Computed values

| Crystal | Space group | Functional | Shear modulus (VRH average) [GPa] | E_Hill [GPa] | Stiffness matrix element C11 [GPa] | Stiffness matrix element C12 [GPa] | Stiffness matrix element C44 [GPa] | Isotropic Poisson ratio (VRH) |
|---|---|---|---|---|---|---|---|---|
| rock-salt LaP | Fm-3m | PET-OMAD-S (machine-learned potential) | 20.15 | 54.98 | 151.6 | 25.65 | 7.02 | 0.364 |